Calculated properties

We ran optB88-vdW on rev-vdW-DF2 geometries on an ordered monolayer of the phosphonic acid C4H11O3P (R-PO(OH)2 → RPO3H* + H*, R = butyl, H* on a surface anion) on adsorbate-free α-Al2O3(1-102) (remark: not checked against measurements; a small difference, which magnifies errors; at one density or more, protons moved, so the layer isn't quite the equation's product) and found that its incremental reaction energy per added molecule (2.74 → 4.11 nm⁻², negative if exothermic) is -4.4 eV.
When an ordered monolayer of the phosphonic acid C12H24F3O3P (R-PO(OH)2 → RPO3H* + H*, R = 12,12,12-trifluorododecyl, H* on a surface anion) on bare (10-10)-oriented AlN surface is calculated with rev-vdW-DF2 (remark: not checked against measurements; a small difference, which magnifies errors; at one density or more, protons moved, so the layer isn't quite the equation's product), the incremental reaction energy per added molecule (2.59 → 3.24 nm⁻², negative if exothermic) is -8.2 eV.
When an ordered monolayer of the thiol C4H10S (R-SH → RS* + H*, R = butyl, H* on a surface anion) on uncovered β-Ga2O3 (010) surface is calculated with optB88-vdW on rev-vdW-DF2 geometries (remark: not checked against measurements; the uncoated surface has a lower, rebuilt form; a small difference, which magnifies errors), the incremental reaction energy per added molecule (1.46 → 2.91 nm⁻², negative if exothermic) is -2.3 eV and the incremental reaction energy per added molecule (2.91 → 4.37 nm⁻², negative if exothermic) is -1.7 eV.
When an ordered monolayer of the carboxylic acid C7H6O2 (R-COOH → RCOO* + ½ H2, R = phenyl) on bare W(110) is calculated with optB88-vdW on rev-vdW-DF2 geometries (remark: not checked against measurements; a small difference, which magnifies errors; at one density or more, a carboxylate has bent over, and binds through its carbon too; at one density or more, a ring has leant over, and binds through its carbons), the incremental reaction energy per added molecule (3.54 → 4.04 nm⁻², negative if exothermic) is -1.9 eV and the incremental reaction energy per added molecule (4.04 → 4.72 nm⁻², negative if exothermic) is -3.7 eV.
We ran optB88-vdW on rev-vdW-DF2 geometries on an ordered monolayer of the thiol C8H18S (R-SH → RS* + ½ H2, R = octyl) on clean nickel (111) surface (remark: not checked against measurements; a small difference, which magnifies errors) and found that its incremental reaction energy per added molecule (3.85 → 4.81 nm⁻², negative if exothermic) is -2.3 eV and its incremental reaction energy per added molecule (4.81 → 5.50 nm⁻², negative if exothermic) is -2.8 eV.
We ran optB88-vdW on rev-vdW-DF2 geometries on an ordered monolayer of the phosphonic acid C12H27O3P (R-PO(OH)2 → RPO3H* + ½ H2, R = dodecyl) on clean aluminum (111) surface (remark: not checked against measurements; a thicker slab binds a little more weakly; a small difference, which magnifies errors) and found that its incremental reaction energy per added molecule (3.63 → 4.15 nm⁻², negative if exothermic) is -3.7 eV and its incremental reaction energy per added molecule (4.15 → 4.84 nm⁻², negative if exothermic) is -3.7 eV.
We ran BEEF-vdW on rev-vdW-DF2 geometries on an ordered monolayer of the carboxylic acid C13H23F3O2 (R-COOH → RCOO* + H*, R = 12,12,12-trifluorododecyl, H* on a surface anion) on pristine (001) facet of monoclinic-phase HfO2 (remark: not checked against measurements; the surface may rebuild to a lower form; a small difference, which magnifies errors; at one density or more, includes a rearrangement of the surface) and found that its incremental reaction energy per added molecule (2.53 → 3.79 nm⁻², negative if exothermic) is -2.1 eV.
When an ordered monolayer of C6H6O (R-OH → RO* + H*, R = phenyl, H* on a surface anion) on adsorbate-free anatase TiO2(101) is calculated with rev-vdW-DF2 (remark: not checked against measurements; a small difference, which magnifies errors), the incremental reaction energy per added molecule (2.58 → 3.45 nm⁻², negative if exothermic) is -1.4 eV and the incremental reaction energy per added molecule (3.45 → 5.17 nm⁻², negative if exothermic) is -0.6 eV.
When an ordered monolayer of the phosphonic acid C2H7O3P (R-PO(OH)2 → RPO3H* + H*, R = ethyl, H* on a surface anion) on uncoated wurtzite-phase ZnO (10-10) is calculated with rev-vdW-DF2 (remark: not checked against measurements; a small difference, which magnifies errors; at one density or more, protons moved, so the layer isn't quite the equation's product), the incremental reaction energy per added molecule (2.39 → 2.98 nm⁻², negative if exothermic) is -3.4 eV.
When an ordered monolayer of the carboxylic acid C19H38O2 (R-COOH → RCOO* + ½ H2, R = octadecyl) on bare WC(0001), ending in W is calculated with rev-vdW-DF2 (remark: not checked against measurements; a small difference, which magnifies errors; at one density or more, a carboxylate has bent over, and binds through its carbon too), the incremental reaction energy per added molecule (3.90 → 4.55 nm⁻², negative if exothermic) is -3.9 eV and the incremental reaction energy per added molecule (4.55 → 5.47 nm⁻², negative if exothermic) is -3.7 eV.
We ran rev-vdW-DF2 on an ordered monolayer of the alcohol C12H26O (R-OH → RO* + H*, R = dodecyl, H* on a surface anion) on clean rutile SnO2(110) (remark: not checked against measurements; sensitive to the slab's thickness; a small difference, which magnifies errors) and found that its incremental reaction energy per added molecule (2.33 → 3.11 nm⁻², negative if exothermic) is -2.2 eV.
When an ordered monolayer of the amine C10H6F17N (R-NH2 → RNH2*, R = 1H,1H,2H,2H-perfluorodecyl) on pristine (-111) facet of monoclinic-phase ZrO2 is calculated with BEEF-vdW on rev-vdW-DF2 geometries (remark: not checked against measurements; a small difference, which magnifies errors), the incremental reaction energy per added molecule (2.25 → 3.38 nm⁻², negative if exothermic) is -1.2 eV.
When an ordered monolayer of the carboxylic acid C7H5F9O2 (R-COOH → RCOO* + ½ H2, R = 1H,1H,2H,2H-perfluorohexyl) on clean iridium (111) surface is calculated with optB88-vdW on rev-vdW-DF2 geometries (remark: not checked against measurements; a thicker slab probably binds a little more strongly; a small difference, which magnifies errors), the incremental reaction energy per added molecule (2.24 → 2.62 nm⁻², negative if exothermic) is -1.9 eV and the incremental reaction energy per added molecule (2.62 → 3.14 nm⁻², negative if exothermic) is -1.6 eV.